A surface O atom (bonded to H and Si, and to Hf of the adsorbate; level with the adsorbate-free surface's top heavy atom) beside the adsorbed product of the step O-Hf(NEtMe)3* + H2O2 → O-Hf(NEtMe)2(OOH)* + HNEtMe (earlier: Hf(NEtMe)4 binds at O-H and loses NEtMe as HNEtMe) on (101) face of alpha-cristobalite SiO2 carrying 4.9 hydroxyls per square nanometre as single silanols (adsorbed at a surface density of 0.61 × 10¹⁴ per cm²) was studied in r2SCAN+rVV10 (remark: the product may have lower forms), where its bond length O-H equals 0.96 Å, its bond length O-Si equals 1.65 Å and its bond length O-Hf (to the adsorbate) equals 2.48 Å.